Calculated properties

gaseous InCl3(NCMe)⁻, doublet, in loosely held pieces, anion of: (acetonitrile)trichloroindium
functional: ωB97X-D3(BJ)
net atomic charge of indium in the Hirshfeld scheme: 0.28 e
Hirshfeld net atomic charge on each chlorine: -0.39 e
Hirshfeld atomic spin population of indium: 0.69
per-atom Cl Hirshfeld spin population: 0.10

gaseous In(C5Me5)Me, name: methyl(pentamethylcyclopentadienyl)indium
functional: ωB97X-D3(BJ)
net atomic charge of indium in the Hirshfeld scheme: 0.31 e
Hirshfeld charge on the pentamethylcyclopentadienyl ligand: -0.16 e
methyl ligand charge (Hirshfeld): -0.15 e
Hirshfeld atomic spin population of indium: 0.50
Hirshfeld spin population on the pentamethylcyclopentadienyl ligand: 0.20
CH3 spin population (Hirshfeld): 0.30